Calculated properties

1. Fe3Zn2 [P-1]: r²SCAN+SOC magnetic anisotropy constant 0.47 MJ/m³, magnetic anisotropy energy 0.061 meV per magnetic atom, magnetic anisotropy field 0.82 T, magnetic hardness parameter 0.53, bound on the energy product 419 kJ/m³
2. molybdenite (moly disulfide) [P63/mmc], complex of Ti substituting for Mo and a H interstitial: r²SCAN binding energy (positive if they attract) (Ti_Mo(-2) + H_i(+1) → Ti_Mo–H_i(-1)) 1.18 eV
3. MgSO4·H2O [C2/c], Cu on Mg's site, in the growth that favours it most: r²SCAN with HSE06 band edges formation energy with Fermi level in mid gap 0.08 eV
4. Mn3SnO6 [Pc]: r²SCAN+U shifted to the HSE06 gap direct absorption at 589 nm 6.6 per μm
5. MgPtCuAu [Pmmm]: r²SCAN field gradient Vzz (Pt) -11.9 ×10²¹ V/m², field gradient's asymmetry (Pt) 0.74
6. CaMg2(PO4)2 [P-3], at 600 kelvin: r²SCAN median free path (heat carriers) 3.1 nm, median lifetime (heat carriers) 1.2 ps
7. RbFeOsO6 [P312]: r²SCAN+U field gradient Vzz (Os) -10.4 ×10²¹ V/m², field gradient's asymmetry (Os) 0.00, quadrupole coupling size (Os) 217 MHz, highest NQR line (Os) 109 MHz
8. Rb3Bi2UTe6 [C2/m]: r²SCAN+rVV10 shifted to the HSE06 gap onset of direct absorption at 10 per μm 3.29 eV
9. LiGdRhSb [F-43m]: r²SCAN+SOC orbital moments (spins along [1 −1 1], Gd) 0.002 μB, orbital moments (spins along [110], Gd) 0.001 μB
10. serrabrancaite (MnPO4·H2O), at 300 kelvin: r²SCAN+U median speed (heat carriers along the best direction) 2.5 km/s, median lifetime (heat carriers along the best direction) 5.5 ps
11. Fe2IrB [Cmcm]: r²SCAN field gradient Vzz (Ir) -3.31 ×10²¹ V/m², field gradient's asymmetry (Ir) 0.65, quadrupole coupling size (Ir) 65.4 MHz, highest NQR line (Ir) 34.9 MHz
12. URuSi [Pnma]: r²SCAN resistivity times mean free path along worst axis 45.2 ×10⁻¹⁶ Ω m²
13. YTeO3(NO3) [Cmce], holes: HSE06+SOC highest power factor over relaxation time (600 K) 9.3 ×10¹⁰ W/(m K² s), highest power factor over relaxation time (900 K) 10 ×10¹⁰ W/(m K² s)
14. Rh2S3 [Pbcn]: r²SCAN+SOC (remark: The undoped crystal's own electrons and holes change the coefficient by 10 μV/K or more up to 10¹⁹ per cm³ at 600 K and up to 10²⁰ at 900 K, and the second set's often at heavier doping and lower temperature too. Those values hang on the gap, and on giving electrons and holes the same relaxation time. r2SCAN usually makes a gap too narrow) undoped Seebeck coefficient (c, 900 K) 23 μV/K
15. Li4UO5 [I4/m], Ce on Li's site, in the growth that favours it most: r²SCAN with HSE06 band edges (remark: further charges may be stable) formation energy with Fermi level at valence band top (charge +1) -0.06 eV
16. Sr2GaTaO6 (strontium gallium tantalate) [I4/m], W substituting for Ta: r²SCAN with HSE06 band edges (remark: further charges may be stable) emission width at 300 K (hole capture at charge 0) 0.70 eV
17. Ca3IrSi3 [Cmcm], 193Ir Mössbauer spectrum: r²SCAN quadrupole splitting (Ir) 4.16 mm/s, field gradient Vzz (Ir) 25.7 ×10²¹ V/m², field gradient's asymmetry (Ir) 0.54
18. GeIrO4 [Cmmm]: r²SCAN states at Fermi level with spin-orbit coupling 0.27 per eV per atom
19. Sr3IrIn3Ge2 [P-62m], 193Ir Mössbauer spectrum: r²SCAN quadrupole splitting (Ir) -1.62 mm/s, field gradient Vzz (Ir) -10.5 ×10²¹ V/m², field gradient's asymmetry (Ir) 0.00
20. R-Nb2O5 [C2/m], O vacancy, site 4i at 0.15 0 0.51: r²SCAN with HSE06 band edges (remark: further charges may be stable) transition level below conduction band (+2/+1) 0.32 eV
21. Ca2La2Ir [P4/mmm], 193Ir Mössbauer spectrum: r²SCAN quadrupole splitting (Ir) -5.65 mm/s, field gradient Vzz (Ir) -36.6 ×10²¹ V/m², field gradient's asymmetry (Ir) 0.00
22. FeCoP [Pnma]: r²SCAN+SOC orbital moments (spins along c, Fe) 0.042 μB, orbital moments (spins along b, Fe) 0.039 μB
23. scheelite strontium tungsten oxide, Nb substituting for W, at the defect's most favorable μ limit: r²SCAN with HSE06 band edges (remark: further charges may be stable) formation energy with Fermi level in mid gap 0.49 eV
24. Fe2OsCl8 [P-1]: r²SCAN+U+rVV10 mean Bader basin volume (Fe) 10.9 Å³, mean Bader basin volume (Os) 13.7 Å³, mean Bader basin volume (Cl) 27.1 Å³
25. CoPd2Pt [P4mm]: r²SCAN+SOC orbital moments (spins along c, Co) 0.098 μB, orbital moments (spins along c, Pt) 0.077 μB, orbital moments (spins along a, Co) 0.062 μB, orbital moments (spins along a, Pt) 0.101 μB
26. ScIrIn5 [P4/mmm], 193Ir Mössbauer spectrum: r²SCAN quadrupole splitting (Ir) 0.91 mm/s, field gradient Vzz (Ir) 5.88 ×10²¹ V/m², field gradient's asymmetry (Ir) 0.00
27. YP5O14 (yttrium ultraphosphate) [C2/c], N substituting for O, at (0.24, 0.24, 0.64), Wyckoff 8f, defect E_form minimized over allowed chemical potentials: r²SCAN with HSE06 band edges (remark: further charges may be stable) formation energy with Fermi level in mid gap 0.93 eV
28. As2Se3 (diarsenic triselenide) [P-1]: r²SCAN+SOC undoped conductivity over relaxation time (best conducting, 600 K) 1.3e-05 ×10¹⁸ per Ω m s, undoped conductivity over relaxation time (second, 600 K) 6.5e-06 ×10¹⁸ per Ω m s, undoped conductivity over relaxation time (third, 600 K) 3.6e-06 ×10¹⁸ per Ω m s
29. CsTa3O6(SeO3)2 [P-3m1], W substituting for Ta, crystallographic site 2d, x/a = 1/3, y/b = 2/3, z/c = 0.3: r²SCAN with HSE06 band edges transition level above valence band (+1/0) 3.38 eV, transition level below conduction band (+1/0) 0.77 eV, transition level above valence band (0/-2) 3.48 eV, transition level below conduction band (0/-2) 0.66 eV
30. Ba2NiPaS5 [Cmc21]: r²SCAN Neel temperature 28 K
31. P63/mmc MoS2(0001) on Pnma PbBr2(001): r²SCAN+rVV10 with HSE06 band edges (remark: this method missed its lab check) conduction offset (film less substrate) -0.65 eV
32. Cs4Os2OCl10 [Pbca]: r²SCAN+rVV10 quadrupole coupling size (O) 0.144 MHz, highest NQR line (O) 0.038 MHz